Calculated properties

H-terminated Si(100)-(2×1) (one H per dimer atom), band of the scissor of CH2 bonded to C and N (mixed with the antisymmetric deformation of CH3 bonded to C; antisymmetric deformation of CH3 bonded to N; 2 modes per cell) at the reacting site after the step Si-H* + Hf(NEtMe)4 → Si-Hf(NEtMe)3* + HNEtMe, cell covering 1.2 square nanometres by DFT-PBEsol (remark: the product may have lower forms) → harmonic vibrational frequency (intensity-weighted average) 1416 cm-1
amorphous SiO2 with 4.1 Si-CH3 per nm², band of the rock of CH3 bonded to Si (the lower in wavenumber of 2 such; 2 modes per cell), cell covering 1.5 square nanometres by rev-vdW-DF2 (remark: such values missed their lab check in r2SCAN+rVV10; one small patch, and a learned potential made the glass) → harmonic vibrational frequency (intensity-weighted average) 715 cm-1